At the r2SCAN+U level, CoSr2TeO6 [P-1, No. 2] shows a Co quadrupolar coupling constant CQ (absolute value) of 89.3 MHz, a highest pure quadrupole resonance frequency of cobalt of 19.1 MHz, a Vzz at the Te nucleus of 0.34 ×10²¹ V/m² and an EFG asymmetry parameter η at the Te site of 0.67.

According to r2SCAN meta-GGA, Ca2CoAl4Ge2 (calcium cobalt aluminum germanide) [I4/mmm, No. 139] has a Co quadrupolar coupling constant CQ (absolute value) of 9.63 MHz, a highest pure quadrupole resonance frequency of cobalt of 2.06 MHz, a Vzz at the Al nucleus of 2.95 ×10²¹ V/m², an EFG asymmetry parameter η at the Al site of 0.83, an Al quadrupolar coupling constant CQ (absolute value) of 10.4 MHz and a highest pure quadrupole resonance frequency of aluminum of 2.84 MHz.

At the r2SCAN meta-GGA level, BiNiSe [Pmn21] shows a Ni quadrupolar coupling constant CQ (absolute value) of 8.12 MHz, a highest pure quadrupole resonance frequency of nickel of 4.19 MHz, a Vzz at the Se nucleus of 10.1 ×10²¹ V/m² and an EFG asymmetry parameter η at the Se site of 0.93.

According to r2SCAN+U, Li4BiCoO6 (lithium bismuth cobalt oxide) [C2, No. 5] has a Co quadrupolar coupling constant CQ (absolute value) of 1.86 MHz and a highest pure quadrupole resonance frequency of cobalt of 0.384 MHz.

According to r2SCAN meta-GGA, La2PdO4 (lanthanum palladium oxide) [P4/ncc, No. 130] has an O quadrupolar coupling constant CQ (absolute value) of 5.94 MHz and a highest pure quadrupole resonance frequency of oxygen of 1.78 MHz.

According to r2SCAN meta-GGA, Co2Mn2Ti2GeSi [P-4m2, No. 115] has a Co quadrupolar coupling constant CQ (absolute value) of 3.29 MHz, a highest pure quadrupole resonance frequency of cobalt of 0.667 MHz, a Vzz at the Ge nucleus of 0.125 ×10²¹ V/m², an EFG asymmetry parameter η at the Ge site of 0.00, a Ge quadrupolar coupling constant CQ (absolute value) of 0.594 MHz and a highest pure quadrupole resonance frequency of germanium of 0.099 MHz.

At the r2SCAN+rVV10 level, LaZrSe3 [C2/m] shows a Zr quadrupolar coupling constant CQ (absolute value) of 17.0 MHz and a highest pure quadrupole resonance frequency of zirconium of 5.07 MHz.

At the r2SCAN+rVV10 level, ThHTeBr [R3m] shows a Br quadrupolar coupling constant CQ (absolute value) of 7.86 MHz and a highest pure quadrupole resonance frequency of bromine of 3.93 MHz.